We ran rev-vdW-DF2 on an ordered monolayer of the phosphonic acid C6H6F9O3P (R-PO(OH)2 → RPO3H* + ½ H2, R = 1H,1H,2H,2H-perfluorohexyl) on clean W(110) (grafting density 3.54 molecules/nm², 1 per simulation cell) and found that its number of gauche defects in the tails is 0 per cell, its average number of bonds anchoring the adsorbate to the surface is 3 per molecule and its mean d(O_mol–W_surf) is 2.27 angstrom. We ran rev-vdW-DF2 on an ordered monolayer of the sulfonic acid C12H26O3S (R-SO3H → RSO3* + ½ H2, R = dodecyl) on clean Ru(0001) (grafting density 3.97 molecules/nm², 1 per simulation cell) and found that its number of gauche defects in the tails is 0 per cell, its average number of bonds anchoring the adsorbate to the surface is 3 per molecule and its mean d(O_mol–Ru_surf) is 2.22 angstrom. We ran rev-vdW-DF2 on an ordered monolayer of the carboxylic acid C13H26O2 (R-COOH → RCOO* + H*, R = dodecyl, H* on a surface anion) on bare monoclinic ZrO2(-111) (2.25 molecules per nm², 1 per cell) and found that its number of gauche defects in the tails is 0 per cell, its average number of bonds anchoring the adsorbate to the surface is 2 per molecule and its mean d(O_mol–Zr_surf) is 2.25 angstrom. We ran rev-vdW-DF2 on an ordered monolayer of the phosphonic acid C12H27O3P (R-PO(OH)2 → RPO3* + H2, R = dodecyl) on bare TiN(100) (3.2 molecules per nm², 2 per cell) and found that its number of gauche defects in the tails is 0 per cell, its average number of bonds anchoring the adsorbate to the surface is 3 per molecule and its mean d(O_mol–Ti_surf) is 2.01 angstrom. We ran rev-vdW-DF2 on an ordered monolayer of the phosphonic acid C10H6F17O3P (R-PO(OH)2 → RPO3* + H2, R = 1H,1H,2H,2H-perfluorodecyl) on clean Cu(100) (grafting density 2.25 molecules/nm², 1 per simulation cell) and found that its number of gauche defects in the tails is 0 per cell, its average number of bonds anchoring the adsorbate to the surface is 4 per molecule and its mean d(O_mol–Cu_surf) is 1.98 angstrom. We ran rev-vdW-DF2 on an ordered monolayer of the phosphonic acid C18H39O3P (R-PO(OH)2 → RPO3H* + H*, R = octadecyl, H* on a surface anion) on clean (001) surface of monoclinic HfO2 (grafting density 2.53 molecules/nm², 2 per simulation cell) (remark: protons moved, so the layer isn't quite the equation's product; includes a rearrangement of the surface) and found that its number of gauche defects in the tails is 0 per cell, its average number of bonds anchoring the adsorbate to the surface is 4 per molecule and its mean d(O_mol–Hf_surf) is 2.27 angstrom. When an ordered monolayer of the phosphonic acid C10H6F17O3P (R-PO(OH)2 → RPO3H* + ½ H2, R = 1H,1H,2H,2H-perfluorodecyl) on clean Ag(111) (grafting density 3.47 molecules/nm², 1 per simulation cell) is calculated with rev-vdW-DF2, the number of gauche defects in the tails is 0 per cell, the average number of bonds anchoring the adsorbate to the surface is 3 per molecule and the mean d(O_mol–Ag_surf) is 2.39 angstrom. When an ordered monolayer of the carboxylic acid C13H26O2 (R-COOH → RCOO* + ½ H2, R = dodecyl) on clean Ta(110) (grafting density 4.35 molecules/nm², 1 per simulation cell) is calculated with rev-vdW-DF2 (remark: a carboxylate has bent over, and binds through its carbon too), the number of gauche defects in the tails is 0 per cell, the average number of bonds anchoring the adsorbate to the surface is 8 per molecule, the mean d(O_mol–Ta_surf) is 2.20 angstrom and the mean d(C_mol–Ta_surf) is 2.50 angstrom. When an ordered monolayer of the silanetriol C11H26O3Si (O-H* + R-Si(OH)3 → O-Si(OH)2R* + H2O, R = undecyl) on hydroxylated α-Al2O3(0001) surface with 15.3 bridging OH groups per nm² (grafting density 3.41 molecules/nm², 2 per simulation cell) is calculated with rev-vdW-DF2 (remark: the silanes aren't cross-linked), the number of gauche defects in the tails is 0 per cell, the average number of bonds anchoring the adsorbate to the surface is 1 per molecule and the mean d(Si_mol–O_surf) is 1.67 angstrom. We ran rev-vdW-DF2 on an ordered monolayer of the sulfonic acid C12H26O3S (R-SO3H → RSO3* + H*, R = dodecyl, H* on a surface anion) on clean Cu2O(111) surface (grafting density 3.23 molecules/nm², 1 per simulation cell) (remark: a non-stoichiometric surface may be more stable; includes a rearrangement of the surface) and found that its number of gauche defects in the tails is 0 per cell, its average number of bonds anchoring the adsorbate to the surface is 1 per molecule and its adsorbate–substrate bond distance r(O–Cu) is 1.86 angstrom. When an ordered monolayer of the phosphonic acid C4H11O3P (R-PO(OH)2 → RPO3H* + H*, R = butyl, H* on a surface anion) on bare wurtzite ZnO(10-10) (grafting density 2.98 molecules/nm², 1 per simulation cell) is calculated with rev-vdW-DF2, the number of gauche defects in the tails is 0 per cell, the average number of bonds anchoring the adsorbate to the surface is 2 per molecule and the mean d(O_mol–Zn_surf) is 1.96 angstrom. We ran rev-vdW-DF2 on an ordered monolayer of the thiol C4H10S (R-SH → RS* + H*, R = butyl, H* on a surface anion) on bare (101)-oriented anatase TiO2 substrate (grafting density 5.17 molecules/nm², 2 per simulation cell) (remark: protons moved, so the layer isn't quite the equation's product) and found that its number of gauche defects in the tails is 0 per cell, its average number of bonds anchoring the adsorbate to the surface is 1 per molecule and its mean d(S_mol–Ti_surf) is 2.60 angstrom. We ran rev-vdW-DF2 on an ordered monolayer of the thiol C12H26S (R-SH → RS* + H*, R = dodecyl, H* on a surface anion) on bare monoclinic WO3(001) (3.69 molecules per nm², 2 per cell) (remark: protons moved, so the layer isn't quite the equation's product) and found that its number of gauche defects in the tails is 0 per cell, its average number of bonds anchoring the adsorbate to the surface is 1 per molecule and its mean d(S_mol–W_surf) is 2.88 angstrom. When an ordered monolayer of the aminosilane C16H34F3NSi (O-H* + R-SiMe2(NMe2) → O-SiMe2R* + HNMe2, R = 12,12,12-trifluorododecyl) on SiO2(101) (α-cristobalite, 4.9 single Si-OH/nm²) (grafting density 2.45 molecules/nm², 2 per simulation cell) is calculated with rev-vdW-DF2, the number of gauche defects in the tails is 0 per cell, the average number of bonds anchoring the adsorbate to the surface is 1 per molecule and the mean d(Si_mol–O_surf) is 1.69 angstrom.